{"compound": "Pd7ScGe2", "system": "(100) slab, about 8 Å thick (on the ordered crystal's own axes), with Ni for the outermost Pd", "method": "r²SCAN", "remark": "doubtful: the cells may differ in a second way, such as a distortion that only some of them made, so their differences needn't come from the stated change", "mean density of states in a window of roughly ±0.2 eV centred on E_F [states/eV per atom]": 0.492}
{"compound": "CoZr2Sc", "space_group": "Pnma", "system": "(100)-oriented surface, 12.3 Å film", "method": "DFT-LDA", "mean density of states in a window of roughly ±0.2 eV centred on E_F [states/eV per atom]": 1.304}
{"compound": "WOF3", "space_group": "Cmcm", "system": "nanosheet, 2 layers", "method": "vdW-DF2", "mean density of states in a window of roughly ±0.2 eV centred on E_F [states/eV per atom]": 0.813}
{"compound": "CuAg4La5", "space_group": "P4/mmm", "system": "(110)-oriented surface, 5.2 Å film", "method": "r²SCAN", "mean density of states in a window of roughly ±0.2 eV centred on E_F [states/eV per atom]": 1.401}